ZnTe (space group P6_422), temp. 300 K by r²SCAN+rVV10 -> lattice thermal conductivity within one 100 nm grain (a) 2.3 W/(m K), lattice thermal conductivity within one 100 nm grain (b) 2.3 W/(m K), lattice thermal conductivity within one 100 nm grain (c) 3.0 W/(m K)
Tb2SnS5 (space group Pbam), at 600 K by r2SCAN meta-GGA -> lattice thermal conductivity within one 100 nm grain (a) 1.1 W/(m K), lattice thermal conductivity within one 100 nm grain (b) 1.4 W/(m K), lattice thermal conductivity within one 100 nm grain (c) 2.0 W/(m K)